Calculated properties

Ga4SeS3 (space group Cm) was studied in MACE-MPA-0+D3(BJ) (machine-learned potential), where its V/N equals 22.9 Å³/atom.